Computed values

At the r2SCAN with HSE06 band edges level, a Si_Mg center in wadsleyite (dimagnesium silicate) (Imma, orthorhombic) (site 8g at 0.25 0.63 0.25) (remark: further charges may be stable) shows an emission width at 300 K (hole capture at charge 0) of 0.87 eV.
According to r2SCAN+rVV10 with HSE06 band edges, a F_Se center in PdGeSeS2 (C2/m, monoclinic) has an emission width at 300 K (hole capture at charge 0) of 0.24 eV.
According to r2SCAN+rVV10 with HSE06 band edges, a N_Se center in CsTeSe3 (P21/c, monoclinic) (site 4e at 0.12 0.6 0.47) (remark: further charges may be stable) has an emission width at 300 K (electron capture at charge 0) of 0.40 eV.
According to r2SCAN with HSE06 band edges, Hf on Nd's site in Nd(IO3)3 (P21/c) has an emission width at 300 K (hole capture at charge -1) of 0.62 eV.